With PET-OMAD-S (machine-learned potential), we obtain for In1 Sc1 Y1 [P4/nmm, no. 129] a bulk modulus B_0 of 57 GPa.

With PET-OMAD-S (machine-learned potential), we obtain for Al5 La1 Rh1 [P4/mmm, no. 123] a bulk modulus B_0 of 89 GPa.

Calculations on CaHgNi4 [F-43m] with DFT (PBEsol) yield a bulk modulus B_0 of 136 GPa.

With DFT (r2SCAN), we obtain for zincblende InN a bulk modulus B_0 of 140 GPa. Experimentally, InN (wurtzite, P63mc) has a bulk modulus of 126 GPa.

With SevenNet-0 (machine-learned potential), we obtain for Bi1 Ca4 O1 P1 [I4mm, no. 107] a bulk modulus B_0 of 48 GPa.

Calculations on Bi1 I6 In1 K2 [R3, no. 146] with PET-OMat-S (machine-learned potential) yield a bulk modulus B_0 of 11 GPa.

With DFT (PBEsol), we obtain for Y2CuAu [Fm-3m] a bulk modulus B_0 of 88 GPa.

With DFT (PBEsol), we obtain for Co2 Mo1 Ta1 [Pmmm, no. 47] a bulk modulus B_0 of 261 GPa.

With DFT (PBEsol), we obtain for Ga3Al2P2Sb3 [R3m] a bulk modulus B_0 of 62 GPa.

With MACE-MPA-0 (machine-learned potential), we obtain for Nb1 Ru1 Ti1 W1 [Pmmm, no. 47] a bulk modulus B_0 of 229 GPa.

With PET-OMAD-S (machine-learned potential), we obtain for Al2 Ni1 Pt1 [Fm-3m, no. 225] a bulk modulus B_0 of 172 GPa.

Calculations on N4 Ta2 Ti1 V1 [P4mm, no. 99] with MACE-MPA-0 (machine-learned potential) yield a bulk modulus B_0 of 297 GPa.